Computed values

## VWN2 (space group P3m1, no. 156)
HISS results
DOS near E_F (about ±0.4 eV): 0.336 states/eV per atom

## (010) MgOsO4 surface (space group Cmmm, no. 65), 13.0 Å thick
rev-vdW-DF2 results
vacuum work function: 6.02 eV